DFT results

* monoclinic Ti4Be5Si3 [Pm, No. 6]: r²SCAN calculated density 3.70 g/cm³, energy relative to competing phases 33 meV per atom, cohesion energy 4.81 eV atom⁻¹, density of states at the Fermi energy 0.44 per eV per atom
* monoclinic Hf8C3N2(221) [C2/m, No. 12]: r²SCAN γ_surf 1.95 J/m2